First-principles data

When LaSiH (space group Cmcm) is calculated with PBEsol, the bulk resistivity at room temperature is 23 μΩ cm.
When ScTiN2 (space group R-3m) is calculated with PBEsol, the bulk resistivity at room temperature is 13 μΩ cm.
When fluorite-type PtSn2 (space group Fm-3m) is calculated with PBEsol, the bulk resistivity at room temperature is 12 μΩ cm.
We ran r2SCAN on KAcNb2O6 (space group P4/mmm) and found that its bulk resistivity at room temperature is 23 μΩ cm.
We ran PBEsol on Heusler YCu2In (space group Fm-3m) and found that its bulk resistivity at room temperature is 16 μΩ cm.
We ran r2SCAN on ScIr3B (space group Pm-3m) and found that its bulk resistivity at room temperature is 28 μΩ cm.
We ran r2SCAN on Y2HgH2 (space group I4/mmm) and found that its bulk resistivity at room temperature is 30 μΩ cm.
We ran r2SCAN on Nb2N3 (space group P-4m2) and found that its bulk resistivity at room temperature is 68 μΩ cm.